DFT results

compound, space group, system, theory, computed band gap [eV]
Au2In2Bi intermetallic, "Cmc2_1, #36", "(100) facet, 6.4 Å film", HSE06, 0.0
beryllium nitride, -, "(10-10)-oriented slab, about 7 Å thick, with Zn for the outermost Be", HSE06, 2.6
Y3CuZn2 intermetallic, "P4/mmm, #123", "(101) facet, 6.6 Å film", HSE06, 0.0
(100) tetragonal perovskite cesium strontium chloride surface, -, 15.5 Å film, HSE12s, 6.0
(100) ordered Cd0.25Hg0.5Zn0.25S surface, "I-42m, #121", 5.7 Å film, GGA-PBEsol, 1.3
(010) Cd3SeTe2 surface, "Cc, #9", 20.2 Å film, HISS, 2.1
Sr2Pd2Ag intermetallic, "P4/mbm, #127", "(100) facet, 18.5 Å film", r²SCAN, 0.0
CsAcS2, R-3m, "(11-20) surface, 6.6 Å film", HLE17, 2.6